Ca4ZnAl (space group P4/mmm), (110) surface, 10.4 Å film | OFR2 (remark: doubtful) | density of states within about 0.2 eV of the Fermi energy: 0.804 states/eV per atom
Ru3CuAl6 intermetallic (space group Amm2, no. 38) | PBEsol | density of states within about 0.2 eV of the Fermi energy: 0.351 states/eV per atom | shear modulus (VRH average): 84.33 GPa | isotropic Young's modulus in the Voigt–Reuss–Hill (VRH) scheme: 217.4 GPa | Poisson's ratio (Voigt–Reuss–Hill average): 0.289 | speed of sound (longitudinal, polycrystalline): 6.611 km s⁻¹ | vt (polycrystal): 3.602 km s⁻¹